crystal & space group & system & functional & remark & result \\
\hline
amorphous SiO2 surface with OH at an areal density of 4.1 nm⁻² & - & surface O atom (bonded to Si, and to Si of the adsorbate; 0.3 Å below the adsorbate-free surface's top heavy atom; one of 2 alike) beside the adsorbed product of the step O-H* + O-SiHCl2* → (O)2SiHCl* + HCl (earlier: SiHCl3 binds at O-H and loses Cl as HCl), areal coverage of 0.69 per square nanometer & r2SCAN ΔSCF on r2SCAN+rVV10 geometries & its lab check passed, but had no case like this; one small patch, and a learned potential made the glass; the surface is metastable, as it has a lower form; the product may have lower forms & core-level O 1s binding energy (from the vacuum level of the adsorbate-free surface, calibrated to one measured line) 538.40 eV; core-level O 1s binding-energy shift (relative to the substrate's own line) 0.19 eV; initial-state part of the O 1s shift (relative to the substrate's own line) 0.07 eV; final-state (screening) part of the O 1s shift (relative to the substrate's own line) 0.12 eV \\
trinickel silicide (Ni3Si) & Pm-3m, No. 221 & C interstitial migration, CH4/H2 atmosphere at 1 bar per gas, treated as a dilute solid solution with no compound precipitation & r2SCAN + harmonic transition-state theory & not checked against measurements & log10 of the permeability in atoms/(m s) (100 °C) -34.1; log10 of the permeability in atoms/(m s) (400 °C) -6.3; log10 of the permeability in atoms/(m s) (800 °C) 6.9 \\